Calculated properties

At the PBEsol level, the band of the N-C stretch of CH3 bonded to N (mixed with the C-C stretch of CH3 bonded to C; the lower in wavenumber of 2 such; one mode per cell) at the reacting site after the step N-H* + Hf(NEtMe)4 → N-Hf(NEtMe)3* + HNEtMe on α-cristobalite SiO2(101) with 4.9 NH2 per nm² (1.6 nm² cell) (remark: not checked against measurements; one of several forms of this termination; the product may have lower forms; rough, from few k-points) shows an infrared intensity (per cell, summed over both in-plane directions) of 190 km/mol.